formula & space group & functional & formation energy [eV per atom] \\
\hline
Yb$_{2}$LiCl$_{5}$ & C2/c, monoclinic & r2SCAN & -2.48 \\
NiRb$_{3}$O$_{2}$ & P4$_{1}$2$_{1}$2, tetragonal & r2SCAN & -1.11 \\
HgAg$_{2}$SeBr$_{2}$ & Cmc2$_{1}$, orthorhombic & r2SCAN+rVV10 & -0.36 \\
CuIrMg$_{4}$La$_{2}$ & Amm2, orthorhombic & r2SCAN & -0.34 \\
Ca3Cu3Zn & C2/m & r2SCAN & -0.15 \\
Li$_{2}$OHCl & Pnma, orthorhombic & r2SCAN & -1.82 \\
CuPtZr$_{2}$ & P2$_{1}$/m, monoclinic & r2SCAN & -0.69 \\
Pr$_{12}$C$_{6}$I$_{17}$ & C2/c, monoclinic & r2SCAN+rVV10 & -1.35 \\
In$_{3}$Ni$_{12}$Cr & P4/mmm, tetragonal & r2SCAN & -0.03 \\
Zr$_{3}$GeC & Cmcm, orthorhombic & r2SCAN & -0.91 \\
Cr$_{3}$MnCu$_{2}$O$_{8}$ & R$\bar{3}$m, rhombohedral & r2SCAN+U & -1.87 \\
ZnTlKCl$_{6}$ & P312, trigonal & r2SCAN+rVV10 & -1.41 \\
Mo$_{2}$Ta & I4/mmm, tetragonal & r2SCAN & -0.18 \\
Au8Ge & I4/mmm & r2SCAN & 0.08 \\
V$_{2}$UNa$_{2}$O$_{6}$ & C2/m, monoclinic & r2SCAN+U & -2.61 \\
Ni$_{7}$Mn & Fm$\bar{3}$m, cubic & r2SCAN & -0.08 \\
CsI$_{4}$ & P2$_{1}$/c, monoclinic & r2SCAN+rVV10 & -0.77 \\
Zn$_{5}$Ag$_{7}$Ca & Imm2, orthorhombic & r2SCAN & -0.15 \\
Pt$_{3}$NiB & C2/m, monoclinic & r2SCAN & -0.14 \\
PtV$_{2}$C & R$\bar{3}$m, rhombohedral & r2SCAN & -0.63 \\
RhNi$_{2}$Ge & P2$_{1}$, monoclinic & r2SCAN & -0.25 \\
SnMg$_{2}$Ba$_{2}$Si & P4mm, tetragonal & r2SCAN & -0.57 \\
GaEuLiF$_{6}$ & P$\bar{3}$1c, trigonal & r2SCAN & -3.39 \\
Hg$_{2}$RbBr$_{5}$ & P2$_{1}$/m, monoclinic & r2SCAN+rVV10 & -0.91 \\
Pd$_{6}$TaTe & P4/mmm, tetragonal & r2SCAN & -0.36 \\
MnCa$_{2}$AsO$_{6}$ & P2$_{1}$/m, monoclinic & r2SCAN+U & -2.45 \\
Au$_{3}$CuMg$_{4}$ & R$\bar{3}$m, rhombohedral & r2SCAN & -0.48 \\
ScTi2Pt3 & P2/m & r2SCAN & -1.05 \\
Y4PdAl & F-43m & r2SCAN & -0.49 \\
ScBa$_{3}$P$_{3}$ & P2$_{1}$/c, monoclinic & r2SCAN+rVV10 & -1.39 \\
Ga$_{3}$Zn$_{4}$AuLa$_{2}$ & P$\bar{4}$m2, tetragonal & r2SCAN & -0.58 \\
Mg$_{2}$LaBa & P4/mmm, tetragonal & r2SCAN & -0.07 \\